Calculated properties

quartz-type germanium dioxide, Ti dopant on a Ge site, charge +1, spin 1/2, about C1 symmetry, nucleus: Ge with 4 O at 1.71 to 1.85 Å, 1.85 Å from the atom with the most spin
functional: hybrid DFT (HSE06)
remark: a lower, rearranged state exists
C$_{Q}$(⁷³Ge): -61.5 MHz
η$_{EFG}$: 0.13
spin-up minus spin-down electron count in the atom's Voronoi cell: -0.009 electrons
PAW-sphere s spin population of the atom: -0.004 electrons
p-projected spin magnetization within the atom's PAW sphere: -0.012 electrons
integrated d spin density inside the atomic PAW sphere: 0.001 electrons